Calculated properties

| Crystal | Symmetry | System | Method | Remark | Result |
|---|---|---|---|---|---|
| Ru (0001), bare | - | reaction TiCl4 → TiCl3* + Cl* at a full inhibitor layer of butanethiol (bound by BuSH → C4H9S* + ½ H2; 5.7 per nm²), less one molecule per cell,, supercell area 1.57 nm², p_gas = 10 Pa | transition-state theory on r2SCAN+rVV10 | not checked against measurements; each molecule is taken to wait as the bound ion; from a constrained structure, not a true saddle; the adsorbed precursor is ionized, so this holds only at about one per cell; the inhibitors move aside, over an unknown barrier; the top may be a constrained point on the way into the layer; with estimated vibrations | log₁₀ of the Arrhenius prefactor for the surface reaction starting from the adsorbed state, in s⁻¹, at 250 °C 12.1; log10 of the rate constant from the adsorbed state in s⁻¹ at 250 °C 2.2 |
| surface-bound Ni(CH3N(CH3)CHCH(CH3)O) on NiSi2 (111), Si-terminated | - | - | rev-vdW-DF2 | - | net Bader charge of the adsorbate -1.43 e; adsorption-induced work function shift Δφ for a surface area of 1.15 nm² per adsorbate -0.95 eV; highest adsorbate normal-mode frequency (harmonic approximation) 3057 cm-1 |
| gas-phase dissociative ionization e⁻ + AlH2(OSiMe3) → AlH2 + OSiMe3⁺ (rearranged) + 2 e⁻ | - | - | CCSD(T)//ωB97X-D3(BJ) | not checked against measurements | thermochemical onset at 0 K 11.90 eV |
| zincite (zinc oxide) | - | Ge at the Zn position, q = +2, defect density 1×10²⁰ cm⁻³, without phonon-carrier scattering | r2SCAN + T-matrix and Boltzmann transport | this method missed its lab check on dopants that give free carriers; the defect's scattering is probably a little low | lattice thermal conductivity perpendicular to the c axis at 300 K 36.2 W/m·K; c-axis lattice thermal conductivity κ_L at 300 K 39.3 W/m·K |
| short-circuited Al(111)/wurtzite Al0.67Sc0.33N(0001)/Al(111) capacitor | - | 8 cation planes thick, ordered alloy with zigzag chains of the rarer cation, fcc Al strained to fit the film, abrupt single-domain model, with 1 N added for each outermost cation at its top interface, polarized away from the top interface, planes counted from the interface that the polarization points away from | r2SCAN+rVV10 | not checked against measurements; an electrode reconstructed | out-of-plane polar offset Δz(cation–anion) at cation plane 7 0.48 Å; out-of-plane polar offset Δz(cation–anion) at cation plane 8 0.52 Å |
| amorphous Ga2O3 | - | O atom (bonded to 3 Ga; 3.02 Å from the defect) at an O vacancy holding two H (charge 0; as two H on metals; the missing O was bonded to 3 Ga; nearest metals Ga at 1.7 Å, Ga at 1.9 Å, Ga at 2.1 Å, Ga at 2.9 Å and Ga at 3.2 Å) | HSE06 on r2SCAN geometries | such values missed their lab check; a learned potential made the glass | ¹⁷O NMR quadrupolar coupling parameter C_Q 6.43 MHz |
| zinc-blende Ge0.5Si0.5 | - | Cd at the Ge position | HSE | - | q_max (stable charge states) 0.00 e; lower end of the stable charge-state range -2 e |
| extra zinc atom in phosphosilicate glass with a 1:8 P-to-Si ratio | - | charge state 0, averaged over cells | DD-PBE0 on r2SCAN geometries | not checked against measurements; the glass is a bond-switching model; charge or spin leaves the guest in some cells; an electronic state is unsure | diffusion barrier for 10 Å of travel starting at the global-minimum site 2.34 eV |
| undoped tetragonal HfO2 (P42/nmc) with charge-uncompensated vacancies on 3.12% of O sites | - | Hf32O62 supercell, cell shape and volume relaxed to zero stress | GGA-PBEsol | not checked against measurements | short lattice constant of the pseudocubic cell 5.038 Å; second-longest pseudocubic lattice parameter 5.038 Å; maximum pseudocubic lattice parameter 5.160 Å |
| gaseous Ir(NH2)2 | - | name: diamidoiridium | B2GP-PLYP-D3(BJ)//ωB97X-D3(BJ) | not checked against measurements | vertical ionization energy 8.10 eV; E(neutral) − E(anion) with both at the neutral equilibrium geometry 1.15 eV |
| Si–F bond cleavage in Si(OH)3-F by OH⁻ in aqueous solution | - | associative attack at 1 molar etchant, with 3 more water molecules included explicitly | LC-ωPBE-D3(BJ)/SMD//B3LYP-D4 | this method missed its lab check | reactant-complex free energy at 25 °C, referenced to the free reactants -19.5 kJ/mol; Gibbs energy change at 25 °C on going from the separated reactants to transition state 1 (Si-O formation accompanied by 2 H transfers) 28.3 kJ/mol; free energy of the adduct intermediate relative to the isolated reactants at 25 °C -15.9 kJ/mol; ΔG(isolated reactants → transition state 2) for cleavage of the Si–F bond at 25 °C -6.6 kJ/mol; product-complex free energy at 25 °C, referenced to the free reactants -39.5 kJ/mol |
| a-Si3N4 slab terminated by NH2 (4.3 nm⁻²) and NH (4.3 nm⁻²) | - | reaction [C5H7O2]* + Mo(NMe2)4 → NMe2* + [C5H7O2]Mo(NMe2)3 (Mo(NMe2)4 = tetrakis(dimethylamido)molybdenum) at a full inhibitor layer of acetylacetone (enol) (bound by Hacac + NH2* → C5H7O2* + NH3; 3.4 per nm²), less one molecule per cell,, supercell area 1.16 nm², p_gas = 10 Pa | transition-state theory on r2SCAN+rVV10 | not checked against measurements; from a constrained structure, not a true saddle; its edge-sharing tetrahedra may be unusually reactive; one patch of a glass that a learned potential made; the final products' energy is unknown; the slab has a lower form; with estimated vibrations | log10(r_net / s⁻¹) per site at 150 °C, competing reactions neglected -39.9; log10(r_net / s⁻¹) per site at 250 °C, competing reactions neglected -32.8; log10(r_net / s⁻¹) per site at 350 °C, competing reactions neglected -28.0 |
| organosilicate glass (SiCOH) in porous form (methyl:Si = 2:3, cell formula Si27C18O45H54) | - | reaction Si-CH3 + H2O → Si-OH + CH4 of one molecule with one Si-CH3 bond, minimum over the sampled bonds of this type | r2SCAN on r2SCAN+rVV10 geometries | barely checked against measurements; the glass is a bond-switching model; probably about 0.2 eV too low, to judge by coupled cluster on molecules; includes a lasting rearrangement of the glass | E(TS) − E(free molecule) − E(empty glass) 1.70 eV |
| Pca2₁ HfO2 with 3.12% Mn on cation sites, compensated by vacancies on 1.56% of O sites | - | zero pressure, single Hf31MnO63 SQS realization, uniform (no nucleation or domain walls) switching through the tetragonal phase | r²SCAN | the same calculation in r2SCAN+rVV10 missed its lab check; real films switch at far lower fields | ideal coercive field from the steepest point of the switching energy profile, forward 16.4 MV/cm; intrinsic switching field from the maximum slope of the energy path, backward 14.0 MV/cm |
| amorphous indium gallium zinc oxide with an atomic ratio of In:Ga:Zn = 2:1:1 | - | O atom (bonded to 2 In, 1 Ga and 1 Zn; 2.63 Å from the defect) at an O vacancy (charge +2; the missing O was bonded to 2 In and 2 Ga; nearest metals In at 2.2 Å, In at 2.5 Å, Ga at 2.5 Å, Ga at 2.6 Å and In at 3.0 Å) | r²SCAN | such values missed their lab check; a learned potential made the glass; includes a lasting rearrangement of the glass | ¹⁷O NMR quadrupolar coupling parameter C_Q -3.60 MHz; asymmetry parameter η of the electric field gradient tensor 0.51 |
| H-covered Si(001)-(2×1) having one As atom as the nearest non-bonded neighbour of the reaction site among equivalent top-layer sites | - | reaction H* + H* → H2(g) (recombinative desorption) at neighbouring atoms of two dimers in one row (Si-H and Si-H), hydrogen-free arsenic atom, 2.36 nm² lateral cell | transition-state theory on r2SCAN+rVV10 | this method missed its lab check on barriers | log10 of the rate constant in s⁻¹ at 400 °C -3.2; log10 of the rate constant in s⁻¹ at 600 °C 0.8; log10 of the rate constant in s⁻¹ at 800 °C 3.3; log10 of the rate constant in s⁻¹ at 1000 °C 5.0 |
| O vacancy at the 180° domain wall on (010) in polar orthorhombic (Pca2₁) HfO2 | - | unflipped tetragonal distortion, zero polar-layer shift across the wall, q = +2, defect at x = 0.25, y = 0.75, z = 0.25 of the nonpolar parent cell, 3-fold O site, areal density 1/(53 Å²) on the wall | PBEsol on r2SCAN+rVV10 geometries | not checked against measurements; uncorrected for its images' field, which can attract the wall | magnitude of the defect energy difference between the two domains 0.020 eV |
| reaction Hf(HN(CH3)2)(N(CH3)2)2(NH)* → Hf(N(CH3)2)2(NH)* + HN(CH3)2* on Hf/N-terminated HfN(100) | - | - | rev-vdW-DF2 | this method puts whole depositions too far uphill; the program warned about an electronic state | energy change of the surface reaction, each species adsorbed on its own 0.07 eV |
| vapor-phase conversion of IrCl3 into IrH(SiH3)Cl3 via SiH4 oxidative addition | - | - | r2SCAN-D4//ωB97X-D3(BJ) | the same calculation in ωB97M-V missed its lab check on transition metals' reaction enthalpies; a ground state's spin is unsure; a species has a lower, rearranged form; strong spin-orbit coupling is left out | enthalpy change from reactants to products at 298 K -100.8 kJ/mol |
| bimolecular gas-phase exchange SnCl4 + Si2H6 → SnHCl3 + SiH3SiH2Cl | - | - | ωB97M-V//ωB97X-D3(BJ) | - | Eckart transmission coefficient for the highest-energy transition state at 100 °C 1.1; Eckart transmission coefficient for the highest-energy transition state at 200 °C 1; Eckart transmission coefficient for the highest-energy transition state at 300 °C 1; Eckart transmission coefficient for the highest-energy transition state at 400 °C 1 |
| CHCHC adsorbed on Rh(111) with an O precoverage of 7.9 nm⁻² | - | supercell area of 1.01 nm² | rev-vdW-DF2 | the layer rearranges into a higher form than its reference, and a lower one may exist; the search may have missed a lower arrangement of the layer | nearest-neighbour C_ads–Rh_surf distance 1.94 Å; longest C-C bond length in the adsorbate 1.43 Å; intra-adsorbate C–H bond length 1.10 Å |
| isolated V⁰–Ni⁰ atom pair | - | for the lowest state found, signed by the polarity of the nickel end | scalar-relativistic r2SCAN | - | permanent dipole moment (PDM) at R = 0.2 Å 1.67 D; permanent dipole moment (PDM) at R = 0.25 Å 0.15 D; permanent dipole moment (PDM) at R = 0.3 Å 0.10 D; permanent dipole moment (PDM) at R = 0.35 Å -1.15 D; permanent dipole moment (PDM) at R = 0.4 Å -2.57 D; permanent dipole moment (PDM) at R = 0.45 Å -2.77 D |
| Mo/o-Hf0.5Zr0.5O2/Mo stack in short circuit ((001)-oriented Pca2_1 film, (110)-oriented metal) | - | 8 cation planes thick, ordered alloy, bcc Mo strained to fit the film, abrupt single-domain model, polarization counted from cubic fluorite, with 1/2 F added for each outermost cation at its top interface, at the bottom electrode | LDA on r2SCAN+rVV10 geometries | the same calculation in r2SCAN+rVV10 missed its lab check; includes any change in the interface's bonding | ferroelectric modulation of the electron barrier height (polarisation away from minus towards the electrode) 0.13 eV |
| cubic aluminum (Al) | Fm-3m, no. 225 | Ti_Al at the ISF on the (111) plane, relative to the bulk site | RPBE on rescaled r2SCAN geometries (VASP) | not checked against measurements; the reference site may not be converged | E_seg (hexagonal stacking, 1.2 Å from the fault midplane) -0.049 eV; site energy ΔE in a cubic (ABC) stacking environment, 3.5 Å from the central plane of the planar defect -0.005 eV |
| a-SiO2 with a surface OH coverage of 4.1 per nm² | - | reaction [C4H10O2Si]H* + MoO2Cl2 → [C4H10O2Si]MoO2Cl* + HCl at a full inhibitor layer of butyltrihydroxysilane (bound by Si(nBu)(OH)3 + H* → SiC4H11O2* + H2O; 2.8 per nm²), surface cell area 1.45 nm² | rev-vdW-DF2//r2SCAN+rVV10 | not checked against measurements; one patch of a glass that a learned potential made; the slab has a lower form | transition-state level, with the zero of energy at the separated reactants -0.07 eV; energy barrier with respect to the adsorbed state 0.73 eV; reaction energy from the separated reactants to the adsorbed products -0.25 eV; reaction energy to the fully separated products, referenced to the separated reactants -0.02 eV |
| ligand exchange reaction [Ga(H2O)6]³⁺ + H3SiO4⁻ → [Ga(H3SiO4)(H2O)5]²⁺ + H2O in water | - | ligand, in any protonation state: silicate | ωB97M-V/SMD//B3LYP-D4 with no outer waters | this method missed its lab check; the method's mean absolute error on like measurements is 8.1 log units | log stability constant (log₁₀ K) at 25 °C 19.6; ΔG°_rxn(25 °C) -111.9 kJ/mol |
| orthorhombic Ru2Si | Pnma, no. 62 | Ru randomly substituted for Si, defect-to-lattice-site ratio 6.2:100, corresponding to 19% of the silicon positions | GGA-PBEsol | - | root-mean-square displacement of atoms from their ideal lattice positions 0.10 Å; largest principal strain against the perfect crystal at equal volume (in any cell, uncertain by up to 2 points) 1.1 % |
| cubic GaTaNi2 | Fm-3m, no. 225 | r²SCAN geometry | HSE | the lattice has imaginary phonons at 295 K in one or more functionals | average Fermi velocity 5.87 ×10⁵ m/s |
| N_O in a-InGaZnO4 | - | O site, original bond lengths Ga–O 1.85 Å, Zn–O 2.05 Å, In–O 2.16 and 2.55 Å | HSE06 (relaxed in HSE06) | a learned potential made the glass; not checked against measurements, and a related check on crystals missed; one site in one model | correlation energy U including structural relaxation 0.02 eV |
| amorphous indium gallium zinc oxide with an atomic ratio of In:Ga:Zn = 1:4:1 | - | O atom (bonded to 2 In and 1 Ga at 1.85 to 2.17 Å), quenched, defect-free, sample ID 1 | LAK on r2SCAN geometries | such values missed their lab check; a learned potential made the glass | ¹⁷O NMR quadrupolar coupling parameter C_Q 5.56 MHz |
| perovskite LaAlO3 | - | stress-free, space group Imma, pseudocubic axes a ≤ b ≤ c | GGA-PBEsol | the same calculation in r2SCAN+rVV10 missed its lab check | wavenumber of the soft transverse optical phonon polarised along a 175 cm-1; frequency of the b-polarised soft phonon 166 cm-1; ω_soft (E ∥ c) 166 cm-1; soft-mode dielectric strength normalised to the sum over all polar phonons (E ∥ a) 0.78; soft-mode fraction of the ionic dielectric tensor component ε_ion,bb 0.44; relative weight of the soft mode in the phonon part of the permittivity (E ∥ c) 0.44 |
| dissociation of CHF2CF2⁻ into CHF2CF⁻ and F in the gas phase | - | parent molecule: 1,1,2,2-tetrafluoroethyl radical | ωB97M-V//ωB97X-D3(BJ) | not checked against measurements | dissociation energy D_0 4.92 eV |